First-principles data

With HSE06 on r²SCAN geometries, we obtain for an O atom (bonded to 1 In, 1 Ga and 2 Zn; to 1 In, 1 Ga and 1 Zn without the defect; 3.56 Å from the defect) at interstitial H (charge +1; as a hydroxyl; nearest metals Ga at 2.3 Å, Zn at 2.5 Å, Zn at 2.6 Å, Ga at 2.6 Å and Zn at 2.8 Å) in amorphous InGaZnO4 (cooled at 270 K/ps) (remark: such values missed their lab check; a learned potential made the glass; includes a lasting rearrangement of the glass) a nuclear quadrupole coupling constant C_Q of ¹⁷O of 1.36 MHz.